DFT results

| Crystal | Case | Theory | Remark | Result |
|---|---|---|---|---|
| amorphous In-Ga oxide (In:Ga = 2:1) | O atom (neighbours Ga at 1.91 Å (which has 4 O), Ga at 1.98 Å (5 O), In at 2.28 Å (6 O), In at 2.32 Å (6 O)), defect-free, quenched sample 7, 1 eV broadening, energy scale calibrated to ZnO's measured peak | LAK with a full core hole on r2SCAN geometries | not checked against measurements; a learned potential made the glass | O K-edge XAS peak cross-section (1st of 2 peaks) 1.39 Mb; peak absorption cross section at the oxygen K edge (2nd peak out of 2) 0.74 Mb |
| amorphous indium-gallium oxide (1:5 In:Ga) | mean spectrum of 8 random O atoms, quenched structure 7, no defects, broadening of 1 eV, energy axis shifted so the ZnO peak matches experiment | r2SCAN with a full core hole | not checked against measurements; a learned potential made the glass | O K-edge XAS peak cross-section (1st of 2 peaks) 1.02 Mb; peak absorption cross section at the oxygen K edge (2nd peak out of 2) 0.76 Mb |
| a-InGaZnO4 (cooling rate 270 K/ps) | O atom (of a hydroxyl; neighbours Zn at 2.04 Å (which has 6 O), Zn at 2.06 Å (4 O), In at 2.24 Å (6 O); H at 0.975 Å; 0.98 Å from the defect) at interstitial H (charge +1; as a hydroxyl; nearest metals Zn at 2.4 Å, Zn at 2.5 Å, Ga at 2.6 Å, In at 2.8 Å and Zn at 2.8 Å), 1 eV smearing, energy calibration from the experimental ZnO peak position | LAK with a full core hole on r2SCAN geometries | not checked against measurements; a learned potential made the glass; includes a lasting rearrangement of the glass | O K-edge XAS peak cross-section (1st of 2 peaks) 1.56 Mb; peak absorption cross section at the oxygen K edge (2nd peak out of 2) 1.09 Mb |
| amorphous In-Ga-Zn-O (In:Ga:Zn = 1:1:2) | O atom (neighbours Zn at 1.91 Å (which has 4 O), Zn at 1.93 Å (4 O), In at 2.06 Å (5 O)), quenched structure 7, no defects, broadening of 1 eV, energy axis shifted so the ZnO peak matches experiment | LAK with a full core hole on r2SCAN geometries | not checked against measurements; a learned potential made the glass | O K-edge XAS peak cross-section (1st of 4 peaks) 0.97 Mb; peak absorption cross section at the oxygen K edge (2nd peak out of 4) 0.59 Mb; σ_peak (O K-edge XAS, peak 3 of 4) 0.47 Mb; σ_peak (O K-edge, peak 4 of 4) 0.52 Mb |
| amorphous In-Ga-Zn-O (In:Ga:Zn = 1:1:4) | O atom (neighbours Zn at 1.95 Å (which has 4 O), In at 2.12 Å (4 O), In at 2.15 Å (4 O), Zn at 2.26 Å (4 O); 2.56 Å from the defect) at an O vacancy (charge 0; the missing O was bonded to 1 In, 1 Ga and 2 Zn; nearest metals Ga at 1.6 Å, Zn at 1.7 Å, In at 2.1 Å, Zn at 2.6 Å and Ga at 3.3 Å), 1 eV smearing, energy calibration from the experimental ZnO peak position | r2SCAN with half a core hole | not checked against measurements; a learned potential made the glass | O K-edge XAS peak cross-section (1st of 3 peaks) 0.85 Mb; peak absorption cross section at the oxygen K edge (2nd peak out of 3) 1.22 Mb; σ_peak (O K-edge XAS, peak 3 of 3) 0.58 Mb |
| amorphous gallium-zinc oxide (2:1 Ga:Zn) | O atom (neighbours Ga at 1.83 Å (which has 4 O), Ga at 1.88 Å (5 O), Ga at 1.91 Å (4 O); 3.2 Å from the defect) at an O vacancy (charge 0; the missing O was bonded to 2 Ga and 1 Zn; nearest metals Ga at 1.5 Å, Ga at 1.6 Å, Zn at 3.3 Å, Ga at 3.3 Å and Ga at 3.5 Å), 1 eV smearing, energy calibration from the experimental ZnO peak position | LAK with a full core hole on r2SCAN geometries | not checked against measurements; a learned potential made the glass | O K-edge XAS peak cross-section (1st of 3 peaks) 0.96 Mb; peak absorption cross section at the oxygen K edge (2nd peak out of 3) 1.01 Mb; σ_peak (O K-edge XAS, peak 3 of 3) 0.84 Mb |
| amorphous indium-gallium oxide (1:2 In:Ga) | O atom (neighbours Ga at 1.94 Å (which has 5 O), In at 2.20 Å (6 O), In at 2.22 Å (5 O), In at 2.46 Å (5 O); 1.55 Å from the defect) at an O vacancy (charge 0; the missing O was bonded to 2 In and 1 Ga; nearest metals Ga at 1.6 Å, In at 1.7 Å, In at 2.7 Å, In at 2.9 Å and Ga at 3.4 Å), 1 eV smearing, energy calibration from the experimental ZnO peak position | LAK with a full core hole on r2SCAN geometries | not checked against measurements; a learned potential made the glass | O K-edge XAS peak cross-section (1st of 4 peaks) 0.63 Mb; peak absorption cross section at the oxygen K edge (2nd peak out of 4) 0.79 Mb; σ_peak (O K-edge XAS, peak 3 of 4) 0.62 Mb; σ_peak (O K-edge, peak 4 of 4) 0.47 Mb |
| amorphous In-Zn oxide (In:Zn = 2:1) | O atom (neighbours Zn at 1.93 Å (which has 4 O), Zn at 2.03 Å (4 O), Zn at 2.05 Å (4 O), In at 2.22 Å (6 O)), defect-free, quenched sample 1, 1 eV broadening, energy scale calibrated to ZnO's measured peak | r2SCAN with a full core hole | not checked against measurements; a learned potential made the glass | O K-edge XAS peak cross-section (1st of 3 peaks) 1.18 Mb; peak absorption cross section at the oxygen K edge (2nd peak out of 3) 0.50 Mb; σ_peak (O K-edge XAS, peak 3 of 3) 0.40 Mb |
| amorphous In-Ga-Zn-O (In:Ga:Zn = 3:2:1) | O atom (neighbours Ga at 1.86 Å (which has 4 O), In at 2.11 Å (5 O), In at 2.20 Å (6 O)), quenched structure 5, no defects, broadening of 1 eV, energy axis shifted so the ZnO peak matches experiment | r2SCAN with half a core hole | not checked against measurements; a learned potential made the glass | O K-edge XAS peak cross-section (1st of 4 peaks) 1.07 Mb; peak absorption cross section at the oxygen K edge (2nd peak out of 4) 1.11 Mb; σ_peak (O K-edge XAS, peak 3 of 4) 0.53 Mb; σ_peak (O K-edge, peak 4 of 4) 0.43 Mb |